First-principles data

formula  space group  system  theory  result
ordered Cd₀.₂Zn₀.₈Te  R3m, No. 160  -  optB86b-vdW+U  electron effective mass m* 0.09 m₀
indium cadmium vanadium bromide InCdVBr₆  P312, No. 149  cell parameters taken from InMnVBr₆  PBEsol+DMFT  maximum PM-phase persistent d-shell moment 3.025 μB; instantaneous d-shell moment (maximum over sites) 3.158 μB
ordered CdS₀.₅Te₀.₅  R3̄m, No. 166  pressurized to 2 GPa  LDA  atomic volume 22 Å³ per atom
SrAu2Ga  R-3m  -  PBEsol  ρ0λ within the basal plane 8.801 10⁻¹⁶ Ω m²; VRH Poisson's ratio 0.326; longitudinal acoustic velocity (polycrystalline average) 3.087 km s⁻¹; transverse acoustic velocity vT in polycrystalline form 1.568 km s⁻¹; Debye temperature derived from elastic moduli 183.7 K
spinel Ga₂ZnO₄  -  -  revPBE0  calculated minimum direct band gap 5.313 eV
nickel indium phosphide Ni₅InP  P4/mmm, No. 123  -  PET-OMat-S (machine-learned potential)  Hill shear modulus 70.09 GPa; aggregate Young's modulus Y (VRH) 185.2 GPa; elastic stiffness c11 247.1 GPa; elastic stiffness c12 150.9 GPa; elastic stiffness c13 121.7 GPa; elastic stiffness c33 267.9 GPa
scandium copper aluminum germanide Sc₃CuAl₃Ge₂  P6̄2m, No. 189  -  PET-OMAD-S (machine-learned potential)  formation energy from the elements -0.7 eV/atom
Sr-Au-Ga-Sn compound SrAu₂GaSn  I4̄m2, No. 119  -  LDA  atomic volume 22 Å³ per atom
Mo-Al compound MoAl₇  P2/m, No. 10  -  r²SCAN  N(E) within ~0.2 eV of EF 0.482 states/eV per atom
NiSe2  P-3m1  +1.2% biaxial strain in the (0001) plane  mBEEF  N(E) within ~0.2 eV of EF 0.439 states/eV per atom; average Fermi velocity 4.749 10⁵ m/s
ordered In₂S₂Te₀.₅Se₀.₅  Imm2, No. 44  +3% shear deformation between [010] and [001]  TPSSh  calculated minimum direct band gap 2.377 eV
platinum rhodium boride PtRhB₂  I4̄m2, No. 119  pressurized to 4.5 GPa  r2SCAN-L  atomic volume 13 Å³ per atom